Al3AsInN2P (#6) | LDA (remark: doubtful: it includes the strain energy of another functional's geometry) | energy of mixing ΔE_mix (reference states: InAl3N2P2 and InAl3N2As2, both in space group Pm): 1.443 meV/atom